First-principles data

According to r2SCAN+U shifted to the HSE06 gap, Na2NiO2 [#36] has a direct-transition absorption onset at α = 1 × 10⁴ cm⁻¹ of 4.08 eV, a theoretical excess of the optical onset over the energy gap of 0.24 eV, a direct-transition absorption onset at α = 10 × 10⁴ cm⁻¹ of 4.70 eV, an α_dir(589 nm) of 0.00 per μm and an ideal PCE at 0.5 μm absorber thickness (direct transitions only) of 0.0 %.